transition-state theory on optB88-vdW//r²SCAN+rVV10 (no better than guessing on published processes) predicts that the initial uptake of MoOF4 with no inhibitor on clean (110) surface of molybdenum in comparison with amorphous SiO₂ bearing 4.1 OH per square nanometer (p_precursor = 10 Pa) (remark: r2SCAN+rVV10 missed its lab check on sticking probabilities; first steps on ideal surfaces, not a film's selectivity; one patch of a glass that a learned potential made; the slab has a lower form; this approach missed its lab check on selectivity; uptake on Mo(110) may be too high) has a log10 of the uptake rate ratio of Mo(110) to SiO₂ at 250 °C of 0.1, a log10 of the uptake rate ratio of Mo(110) to SiO₂ at 400 °C of 0.8 and a log10 of the uptake rate ratio of Mo(110) to SiO₂ at 550 °C of 1.5.